Calculations on one impact of a neutral 35 eV Ar atom on reconstructed amorphous Al2O3 with F (normal incidence, aimed 0.1 Å from the highest Al atom, on a line passing 0.84 Å from an F 1.3 Å above the top and 0.10 Å from an Al at the top, slab at 0 K, depths below the host's highest atom, negative above it) with r²SCAN molecular dynamics (remark: one trajectory, not a mean; a learned potential made the glass) yield a r(projectile–nearest atom) at t = 31.2 fs of 1.67 Å, a r(projectile–nearest atom) at t = 46.4 fs of 2.30 Å, a r(projectile–nearest atom) at t = 66.8 fs of 2.33 Å, a r(projectile–nearest atom) at t = 93.5 fs of 2.54 Å, a r(projectile–nearest atom) at t = 118.8 fs of 3.21 Å and a r(projectile–nearest atom) at t = 142.5 fs of 3.58 Å.
Calculations on one impact of a neutral 35 eV Ar atom on isolated h-BN monolayer (normally incident, impact parameters 0.71 Å (B, at the top) and 0.73 Å (N, at the top), 0 K, depth zero at the highest host atom, positive inward, negative outward) with r²SCAN molecular dynamics (remark: one trajectory, not a mean) yield a r(projectile–nearest atom) at t = 64.5 fs of 2.85 Å, a r(projectile–nearest atom) at t = 105 fs of 2.99 Å, a r(projectile–nearest atom) at t = 141.1 fs of 3.29 Å, a r(projectile–nearest atom) at t = 176 fs of 3.31 Å and a r(projectile–nearest atom) at t = 208 fs of 3.75 Å.
With r²SCAN molecular dynamics, we obtain for one impact of a neutral 5 eV H atom on GaN(0001), with three Cl for every four top Ga atoms (incident along the normal, aimed at a point 0.1 Å from the highest Ga atom, on a line that passes 1.78 Å from Cl 1.8 Å above the top and 1.85 Å from Cl 1.8 Å above the top, slab at 0 K, depths below the host's highest atom, negative above it) (remark: one trajectory, not a mean) a r(projectile–nearest atom) at t = 11.8 fs of 1.06 Å, a r(projectile–nearest atom) at t = 14.4 fs of 1.71 Å, a r(projectile–nearest atom) at t = 18.7 fs of 2.12 Å, a r(projectile–nearest atom) at t = 20.9 fs of 2.16 Å, a r(projectile–nearest atom) at t = 23 fs of 2.39 Å and a r(projectile–nearest atom) at t = 27.2 fs of 3.19 Å.
Calculations on one impact of a neutral 50 eV Ar atom on clean (100) surface of germanium with buckled dimers in a p(2×2) arrangement (0° incidence, aimed 0.1 Å from the midpoint of the widest opening between the uppermost atoms, line of flight 1.88 Å from a Ge atom lying 1.6 Å beneath the top and 0.26 Å from another Ge atom lying 3.0 Å beneath the top, T_slab = 0 K, depths below the topmost host atom (negative above)) with r²SCAN molecular dynamics (remark: one trajectory, not a mean) yield a r(projectile–nearest atom) at t = 28.4 fs of 1.34 Å, a r(projectile–nearest atom) at t = 58.1 fs of 2.87 Å, a r(projectile–nearest atom) at t = 84.4 fs of 3.01 Å, a r(projectile–nearest atom) at t = 122.5 fs of 3.65 Å and a r(projectile–nearest atom) at t = 147.9 fs of 4.18 Å.